Within LDA, PbHgTe2 (lead mercury telluride) in P3m1, #156 (remark: without LO-TO splitting) is found to have a highest Γ-point phonon frequency of 142 cm-1. Within SevenNet-l3i5 (machine-learned potential), SiGe5N8 in R-3m, #166 (remark: without LO-TO splitting) is found to have a highest Γ-point phonon frequency of 839 cm-1.